Task: estimate the r2SCAN+rVV10 result for the neutral N_i defect in Pt9MnZr2 in No. 123 (24-atom cell).
Answer: near-Fermi-level density of states (DOS, window half-width ≈ 0.4 eV) 0.388 states/eV per atom, degree of spin polarisation around EF 0.20 % and total spin magnetic moment of the cell 9.101 μB

Task: estimate the r2SCAN result for the P_S defect (site 4 of 4) in Pb6MgS7 in No. 2 (1 in 14).
Answer: unit-cell parameter a 5.922 Å, b lattice parameter 7.208 Å, cell length c 9.249 Å, average nearest-neighbor distance at the 6-coordinate dopant site 2.824 Å and ΔV_atom/V_atom -0.713 %